First-principles data

Within DFT (r2SCAN), LiCoSi4 [I4/mcm] is found to have a net magnetic moment μ of 0.0 Bohr magnetons per atom. yttrium amide (Y(NH2)3) [R-3] was studied in r2SCAN+D3, where its net magnetic moment μ equals 0.0 Bohr magnetons per atom.